hybrid DFT (HSE06) gives trigonal AlIn2P2As (space group P3m1) (-0.8% biaxial strain parallel to (0001)) a calculated energy gap of 1.41 eV.

DD-RSH-CAM gives orthorhombic AuCs2P (space group Cmcm) a calculated energy gap of 1.67 eV.

r²SCAN-L predicts that trigonal Mo3NbSe7Te (space group P3m1) (-2% biaxial strain parallel to (0001)) has a calculated energy gap of 0.00 eV.

r²SCAN+D3(BJ) predicts that TlSe-type InGaSe2 (space group I4/mcm) (at 2 GPa) has a calculated energy gap of 0.00 eV.

optPBE-vdW gives monoclinic Cu3Pt2Co2 (space group C2/m) a calculated energy gap of 0.00 eV.

DFT (r2SCAN) gives monoclinic AuAg7Ca2P4 (space group Pm) a calculated energy gap of 0.00 eV.

hybrid DFT (HSE06) predicts that PbFCl-type CaFCl (+1.2% biaxial strain parallel to (001)) has a calculated energy gap of 7.29 eV.

PBE0 predicts that triclinic C8H6Cl4 (space group P-1) has a calculated energy gap of 5.04 eV.

DFT (r2SCAN) gives monoclinic ordered Sn2CdS1.5Te1.5 (space group Pm) (same cell size and shape as Sn4Ge2S3Te3) a calculated energy gap of 0.00 eV.

hybrid DFT (HSE06) gives Gd2BiO2 (space group I4/mmm) (-1% biaxial strain in the (001) plane) a calculated energy gap of 0.00 eV.

DD-r²SCANH predicts that SnGe2Si3N8 (space group Cc) has a calculated energy gap of 5.13 eV.

HSEsol+SOC predicts that cubic Pb2ZrCaO6 (space group F-43m) has a calculated energy gap of 3.77 eV.

TPSS predicts that tetragonal AuZrMg (space group P4/nmm) has a calculated energy gap of 0.00 eV.

PBEsol+D3(BJ) gives triclinic C28H24N2O4S4 (space group P-1) (P = 1 GPa) a calculated energy gap of 0.99 eV.

hybrid DFT (HSE06) predicts that hexagonal GaMnO3 (space group P63/mmc) has a calculated energy gap of 0.00 eV.

GW (G0W0 from r²SCAN) gives monoclinic SnPbSb2O8 (space group C2/m) a calculated energy gap of 3.20 eV.